the gas-phase reaction PhEt → cyclo[C(CH2)CHCHCHCHCH] + CH3 (PhEt: ethylbenzene) was studied in a collision-limit estimate on PBE0-D3(BJ) with Lindemann falloff (remark: not checked against measurements), where its log10 of an upper bound on the rate constant in s⁻¹ (300 °C, in 100 Pa of N2) equals -10.2.
the gas-phase reaction BBr3 → BBr2 + Br was studied in a collision-limit estimate on ωB97M(2)//PBE0-D3(BJ) with Lindemann falloff (remark: not checked against measurements), where its log10 of an upper bound on the rate constant in s⁻¹ (300 °C, in 100 Pa of N2) equals -24.3.
the gas-phase reaction WOI2 → WI2 + O was studied in a collision-limit estimate on ωB97M-V//PBE0-D3(BJ) with Lindemann falloff (remark: not checked against measurements), where its log10 of an upper bound on the rate constant in s⁻¹ (300 °C, in 100 Pa of N2) equals -50.6.
the gas-phase reaction Ir(EtCp)(CO)2 → Ir(CO)2 + EtCp was studied in a collision-limit estimate on r2SCAN-D4//PBE0-D3(BJ) with Lindemann falloff (remark: not checked against measurements; spin-orbit coupling is treated only roughly), where its log10 of an upper bound on the rate constant in s⁻¹ (300 °C, in 100 Pa of N2) equals -15.1.
Within a collision-limit estimate on ωB97M-V//PBE0-D3(BJ) with Lindemann falloff, the gas-phase reaction Ru(C2H5)Cp(CO)2 → RuCp(CO)2 + C2H5 (remark: not checked against measurements) is found to have a log10 of an upper bound on the rate constant in s⁻¹ (300 °C, in 100 Pa of N2) of 0.3.
the gas-phase reaction Al(CH3CH(CH2)CH3)2(MeCp) → Al(CH3CH(CH2)CH3)(MeCp) + CH3CH(CH2)CH3 was studied in a collision-limit estimate on CCSD(T)//PBE0-D3(BJ) with Lindemann falloff (remark: not checked against measurements), where its log10 of an upper bound on the rate constant in s⁻¹ (300 °C, in 100 Pa of N2) equals -7.3.
Within a collision-limit estimate on ωB97M-V//PBE0-D3(BJ) with Lindemann falloff, the gas-phase reaction cyclo[C(CH3)CH2CH2CH2CH] → cyclo[C(CH3)CH2CH2CHCH] + H (remark: not checked against measurements) is found to have a log10 of an upper bound on the rate constant in s⁻¹ (300 °C, in 100 Pa of N2) of -15.0.
Within a collision-limit estimate on ωB97M-V//PBE0-D3(BJ) with Lindemann falloff, the gas-phase reaction Ir(cod)Cp → Ir(cod) + Cp (cod: 1,5-cyclooctadiene) (remark: not checked against measurements) is found to have a log10 of an upper bound on the rate constant in s⁻¹ (300 °C, in 100 Pa of N2) of -23.1.